Simulation summary

formula  symmetry  system  theory  isotropic principal value of the elastic dipole (positive if it expands the crystal) (charge -1, Fermi level at the valence band top) [eV]
diamond cubic Si  Fd-3m  Ga on Si's site, in its lowest form at each charge  hybrid DFT (HSE06)  2.0